Computed values

1. pristine NiAl (110) facet, surface Al atom (bonded to 6 Ni and 4 Al, and to Cl of the adsorbate; level with the adsorbate-free surface's top heavy atom) beside reacted SiMeCl3 (split into CH3Cl2Si (on Ni) and Cl (on Al and Ni)), coverage 1.08 per nm²: PBEsol ΔSCF on r²SCAN+rVV10 geometries (remark: its lab check passed, but had no case like this; its calibration, in a metal, may not carry over; other products may be lower) Al 2p3/2 BE (vs. E<sub>F</sub>, one-point calibration to experiment) 72.94 eV
2. AlN(10-10), with one NH2 on each top Al and one H on each top N, Al atom (in CH3Al; bonded to C, and to 3 N of the surface) of the adsorbed product of the step N-H* + N-AlMe2* → (N)2AlMe* + CH4 (earlier: AlMe3 monomer binds at N-H and loses Me as CH4), coverage 1.08 per nm²: HSE06 ΔSCF on r²SCAN+rVV10 geometries (remark: its lab check passed, but had no case like this; its calibration, in a metal, may not carry over; the product may have lower forms) Al 2p3/2 binding energy (referenced to the vacuum level of the adsorbate-free surface, calibrated to one measured line) 77.51 eV
3. clean (0001)-oriented α-Al<sub>2</sub>O<sub>3</sub> surface, surface Al atom (bonded to 3 O, and to O of the adsorbate; 0.5 Å above the adsorbate-free surface's top heavy atom) beside reacted acetylacetone (enol) (split into C5H7O2 (on Al) and H (on O)), coverage 0.73 per nm²: HSE06 ΔSCF on r²SCAN+rVV10 geometries (remark: its calibration, in a metal, may not carry over; other products may be lower) Al 2p3/2 binding energy (referenced to the vacuum level of the adsorbate-free surface, calibrated to one measured line) 79.12 eV
4. pristine RuAl (110) facet, surface Al atom (bonded to 6 Ru and 2 Al, and to O of the adsorbate; level with the adsorbate-free surface's top heavy atom; one of 2 alike) beside reacted H2O2 (split into 2 × OH (on Al and Ru)), coverage 1.00 per nm²: r²SCAN ΔSCF on r²SCAN+rVV10 geometries (remark: its lab check passed, but had no case like this; its calibration, in a metal, may not carry over; other products may be lower) Al 2p3/2 BE (vs. E<sub>F</sub>, one-point calibration to experiment) 72.31 eV
5. α-cristobalite SiO<sub>2</sub>(101) with 4.9 Q³ silanols/nm², Al atom (in C3H9AlNO; bonded to O and N, and to 2 O of the surface) of the adsorbed product of the step O-AlMe(OiPr)* + NH3 → O-Al(NH2)(OiPr)* + CH4 (earlier: AlMe2(OiPr) monomer binds at O-H and loses Me as CH4), coverage 0.61 per nm²: HSE06 ΔSCF on r²SCAN+rVV10 geometries (remark: its lab check passed, but had no case like this; its calibration, in a metal, may not carry over; the product may have lower forms) Al 2p3/2 binding energy (referenced to the vacuum level of the adsorbate-free surface, calibrated to one measured line) 79.93 eV
6. clean Al(111), surface Al atom (bonded to 6 Al, and to F of the adsorbate; 0.3 Å above the adsorbate-free surface's top heavy atom; one of 2 alike) beside reacted WF6 (split into F5W (on Al) and F (on Al)), coverage 0.91 per nm²: PBEsol ΔSCF on r²SCAN+rVV10 geometries (remark: its lab check passed, but had no case like this; other products may be lower) Al 2p3/2 BE (vs. E<sub>F</sub>, one-point calibration to experiment) 73.16 eV, Al 2p3/2 chemical shift referenced to the substrate's own Al 2p3/2 line 0.52 eV
7. clean Cu(111), Al atom (bonded to 2 C and Cl, and to 3 Cu of the surface) of intact adsorbed AlMe2Cl, coverage 1.14 per nm²: RPBE ΔSCF on r²SCAN+rVV10 geometries (remark: its lab check passed, but had no case like this; its calibration, in a metal, may not carry over) Al 2p3/2 BE (vs. E<sub>F</sub>, one-point calibration to experiment) 72.61 eV